Simulation summary

1. NH₂- and NH-containing a-Si₃N₄ in a rearranged atomic configuration, one impact of a neutral 25 eV H atom, incident along the normal, aimed at a point 0.1 Å from the highest Si atom, on a line that passes 0.60 Å from H 0.7 Å above the top and 0.66 Å from N at the top, slab at 0 K, at the moment of the greatest force on the projectile: PBEsol on r2SCAN geometries (remark: not checked against measurements; one trajectory, not a mean; a learned potential made the glass) E_pot − E_pot(slab at rest, projectile at ∞) 18.59 eV
2. TiO₂ in the rutile structure with Ga on 1 of the Ti sites and Li on 1 of the interstitial sites in 16 formula units, lowest-energy ordering found, stress-free Cm structure, ideal rutile setting with a ≤ b, clamped single-domain response at 0 K: DFT-PBEsol (remark: the same calculation in r2SCAN+rVV10 missed its lab check; the rutile cell can't hold a distortion that may lower it; undoped rutile TiO2 comes out much too soft) isotropic average of the static dielectric tensor 123, static dielectric constant along a 96.3, static relative permittivity along the b axis 102, static dielectric constant along c 170